First-principles data

## triclinic Zr7O8N4 [#1]
DFT (r2SCAN) results
avg. Bader charge (Zr): 2.56 e
avg. Bader charge (O): -1.38 e
avg. Bader charge (N): -1.72 e

## monoclinic RbCrH2F6 [#15]
hybrid DFT (HSE06) results
calculated lowest direct bandgap: 5.41 eV

## tetragonal Mg6ZnFeO8 [#123]
r2SCAN+U results
heat of formation: -2.66 eV/atom

## monoclinic DyPtF7 [#14]
DFT (r2SCAN) results
⟨V_Bader⟩(Dy): 12.6 Å³
⟨V_Bader⟩(Pt): 12.1 Å³
⟨V_Bader⟩(F): 13.8 Å³

## orthorhombic KHf2N3 [#63]
hybrid DFT (HSE06) results
calculated lowest direct bandgap: 1.74 eV
calculated electronic band gap Eg with SOC included: 1.71 eV
calculated smallest direct gap including spin–orbit coupling (SOC): 1.71 eV

## cubic Hf2FeCo [#225]
DFT (r2SCAN) results
elastic stiffness constant C11: 289 GPa
elastic stiffness constant C12: 91.1 GPa
elastic stiffness constant C44: 73.0 GPa

## La8PtSn2 [C2/m]
DFT (r2SCAN) results
remark: metallic, and in good metals electrons carry most of the heat
Pugh's ratio B/G: 3.04
longitudinal wave speed cL: 2.84 km s⁻¹
speed of sound (transverse waves): 1.36 km s⁻¹
Debye-averaged speed of sound: 1.53 km s⁻¹
Debye characteristic temperature: 142 K
minimum lattice thermal conductivity: 0.30 W/(m K)

## monoclinic C14H12CoN4O2 [#15]
r2SCAN+rVV10 results
magnetization M: 0.09 μB/atom

## rhombohedral Sc8CO3N3 [#166]
DFT (r2SCAN) results
interstitial electron count per f.u.: 0.62

## TeS2O8 [C2/m]
r2SCAN+rVV10 results
⟨V_Bader⟩(Te): 15.2 Å³
⟨V_Bader⟩(S): 3.6 Å³
⟨V_Bader⟩(O): 15.2 Å³

## trigonal Sc3Cu2Au [#164]
DFT (r2SCAN) results
volume per atom: 17.8 Å³/atom

## tetragonal Mg5Ag4Ge [#123]
DFT (r2SCAN) results
silver 4d occupation number per atom: 9.9
centroid of the occupied Ag 4d PDOS (EF = 0): -5.43 eV
germanium 4s occupation number per atom: 1.8
centroid of the occupied Ge 4s PDOS (EF = 0): -8.30 eV
germanium 4p occupation number per atom: 3.7
centroid of the occupied Ge 4p PDOS (EF = 0): -3.04 eV

## orthorhombic BaDy2CuO5 [#62]
r2SCAN+U results
⟨V_Bader⟩(Ba): 22.6 Å³
⟨V_Bader⟩(Dy): 12.9 Å³
⟨V_Bader⟩(Cu): 9.7 Å³
⟨V_Bader⟩(O): 12.9 Å³

## tetragonal Ca2Cu4AlGe3 [#115]
DFT (r2SCAN) results
reflectance at 450 nm: 38 %
reflectance at 550 nm: 54 %
reflectance at 633 nm: 56 %
reflectance at 650 nm: 57 %

## tetragonal CaLa2S4 [#122]
r2SCAN shifted to the HSE06 gap results
E_onset (direct absorption, α = 1/μm): 3.30 eV
calculated optical absorption onset relative to Eg: 0.24 eV
E_onset (direct absorption, α = 10/μm): 3.64 eV
absorption coefficient at 589 nm from direct transitions: 0.00 per μm
theoretical maximum power conversion efficiency of a 0.5 μm thick solar cell from direct absorption: 2.3 %

## orthorhombic TiAlSi [#63]
DFT (r2SCAN) results
⟨V_Bader⟩(Ti): 10.8 Å³
⟨V_Bader⟩(Al): 15.0 Å³
⟨V_Bader⟩(Si): 18.9 Å³